Computed values

We ran PBEsol on a nanosheet of S$_{2}$Se$_{2}$TaTi and found that its work function φ is 5.69 eV.

We ran PBEsol on a nanosheet of Hf$_{3}$S$_{6}$Se$_{2}$Sn (+1.5% biaxial strain in its plane) and found that its work function φ is 6.30 eV.

When a nanosheet of MoSnTe$_{4}$ is calculated with PBEsol, the work function φ is 4.88 eV.

When a nanosheet of MoS$_{2}$ (on the lattice of TaS2) is calculated with PBEsol, the work function φ is 5.25 eV.

We ran r2SCAN on a sheet of VWMoS6 (on the lattice of NbWMoS6) and found that its work function φ is 5.96 eV.

We ran PBEsol on a sheet of TaTe2 and found that its work function φ is 4.52 eV.

We ran PBEsol on a sheet of CuSnO2 (+2% uniaxial strain along a shortest lattice vector, other dimensions held) and found that its work function φ is 5.25 eV.

When a nanosheet of Se$_{3}$TeTiW (-0.75% biaxial strain in its plane) is calculated with revPBE (remark: doubtful), the work function φ is 5.30 eV.

When a nanosheet of NbS$_{8}$Sb$_{2}$Ta (-1% biaxial strain in its plane) is calculated with HSE06+D3(BJ)-ATM (remark: doubtful), the work function φ is 5.58 eV.

When a sheet of AuGaSeTe is calculated with PBE (remark: doubtful), the work function φ is 4.71 eV.

We ran PBEsol on a sheet of TiSeTe and found that its work function φ is 5.26 eV.

We ran revPBE on a nanosheet of As$_{2}$Cl$_{2}$VZr (remark: doubtful) and found that its work function φ is 4.84 eV.

When a sheet of HfTiS2Se2 is calculated with PBEsol+SOC (remark: doubtful), the work function φ is 5.46 eV.

We ran PBE on a sheet of TaVS2Se2 and found that its work function φ is 5.12 eV.

We ran r2SCAN on a nanosheet of Bi$_{4}$GeSe$_{8}$Sn (+2.4% biaxial strain in its plane) (remark: doubtful: the k-mesh, or the interpolation on it, may be too coarse) and found that its work function φ is 5.85 eV.

When a nanosheet of MoReS$_{4}$ is calculated with MS2, the work function φ is 4.58 eV.